Crystal; Case; Theory; Remark; Result
anatase TiO2 with 2 La for Ti and 1 O vacancy in 8 formula units; lowest arrangement found, stress-free; DFT-LDA; "the same calculation in r2SCAN+rVV10 missed its lab check; the rutile cell is probably only metastable; the rutile cell is partly reconstructed; the anatase cell is probably only metastable; the anatase cell is partly reconstructed; these methods wrongly put other TiO2 phases below rutile"; relative phase energy E − E(rutile) -111.8 meV per formula unit
gas-phase dissociative electron attachment e⁻ + SiH(NHtBu)2 → SiH(NHtBu) + NHtBu⁻; -; ωB97M-V//ωB97X-D3(BJ); not checked against measurements; Eth (thermochemical, 0 K) 1.62 eV
gas-phase dissociation B(NMe2) → B + NMe2; -; ωB97M-V//ωB97X-D3(BJ); not checked against measurements; BDE at 0 K 5.25 eV
o-Hf0.25Zr0.75O2 (Pca2₁, polar) with 4.69% of O sites vacant and uncompensated; zero external stress, single Zr24Hf8O61 SQS cell, concerted ferroelectric switching via tetragonal geometry; HSE06 on r2SCAN+rVV10 geometries; not checked against measurements; activation barrier for ferroelectric switching 48.4 meV per formula unit
amorphous Al2O3 with 7.2×10¹⁴ OH/cm²; "reaction O-[C4H12NSi]* + MoCl5 → O-MoCl4* + [C4H12NSi]Cl at a full inhibitor layer of bis(dimethylamino)dimethylsilane (bound by SiMe2(NMe2)2 + H* → SiC4H12N* + C2H7N; 1.8 per nm²), in-plane cell area 1.11 nm²"; r2SCAN+rVV10; "not checked against measurements; one patch of a glass that a learned potential made; other bonds change too; the slab has a lower form"; "reaction energy with the products still adsorbed, referenced to the separated reactants -1.20 eV; overall energy change of reaction from isolated reactants to isolated products -0.78 eV"
the reaction H2* + O* → OH* + H* on Ru(10-11); -; harmonic transition-state theory on optB88-vdW//rev-vdW-DF2; the same calculation in rev-vdW-DF2 missed its lab check on barriers; "200 °C forward rate constant per site at unit coverages, log10(k/s⁻¹) 2.4; 300 °C forward rate constant per site at unit coverages, log10(k/s⁻¹) 4.1; 400 °C forward rate constant per site at unit coverages, log10(k/s⁻¹) 5.4; 300 °C reverse rate constant per site at unit coverages, log10(k/s⁻¹) 3.7"
bilayer of WSSe (Se-W-S from the bottom) on MoSe2 in AbA AbA stacking; stacking listed bottom to top, anions in uppercase, layers strained to a common in-plane lattice constant; r2SCAN+rVV10; not checked against measurements; "total energy minus that of the AbA BcB stacking sequence 65.85 meV per unit cell; interlayer spacing d (between the facing atomic planes) 3.876 Å; Δφ (electrostatic potential in vacuum, above minus below) -683.4 mV"
gas-phase reaction AgCl(PEt3) → AgCl + PEt3; -; CCSD(T)//PBE0-D3(BJ); not checked against measurements; bond dissociation energy at 298 K (as an enthalpy) 195.7 kJ mol⁻¹